Calculated properties

* CePd2Si2 (space group #139): DFT-r2SCAN unscreened Drude plasma energy 3.80 eV, smallest principal Drude plasma energy ħω_p 3.47 eV, lowest bulk plasmon energy 14.71 eV, −ε_1/ε_2 at 633 nm 0.55, solar energy absorption of an opaque layer 41 %, T_vis of a 10 nm film 41 %
* Pu2Al3Ge (space group #166): DFT-r2SCAN plasma energy 2.02 eV, Fermi velocity v_F (rms) 2.00 ×10⁵ m/s, ρλ 27.4 ×10⁻¹⁶ Ω m², min. plasma freq. 1.96 eV, largest principal plasma frequency 2.14 eV, ρλ along the most favorable axis 26.9 ×10⁻¹⁶ Ω m²
* BaSb2F12 (space group P-1): r2SCAN+rVV10 shifted to the HSE06 gap principal refractive index at 589 nm (44° from b) 1.50, n (λ = 589 nm, E at 23° to a) 1.50, index of refraction at 589 nm for light polarized 31° from the c-axis 1.51
* Tl4Ni7(PO4)6 (space group #8): r2SCAN+U bulk/shear modulus ratio 2.07, speed of sound (longitudinal) 5.25 km s⁻¹, transverse acoustic velocity 2.85 km s⁻¹, mean sound velocity v_m 3.18 km s⁻¹, Debye temperature 411 K, κ_ph,min 1.1 W m⁻¹ K⁻¹
* LaHfTaN3 (space group #11): DFT-r2SCAN volume 13 Å³ per atom
* FrTi2Br7 (space group P21/m): r2SCAN+U+rVV10 m_e* (DOS) 11 m₀, conduction band effective density of states N_c at 300 K 9.7e+20 cm⁻³, energy of the next same-spin conduction band above the lowest conduction band 0.09 eV, hole density-of-states effective mass 19 m₀, valence-band effective DOS at 300 K 2.1e+21 cm⁻³, valence-band separation E_v1 − E_v2 within the VBM spin channel 0.00 eV
* Y3Au4Al2 (space group #12): DFT-r2SCAN formation energy per atom -0.9 eV atom⁻¹
* Au2Zn3 (space group #43): DFT-r2SCAN optical reflectivity R at 450 nm 76 %, optical reflectivity R at 550 nm 74 %, optical reflectivity R at 633 nm 72 %, optical reflectivity R at 650 nm 72 %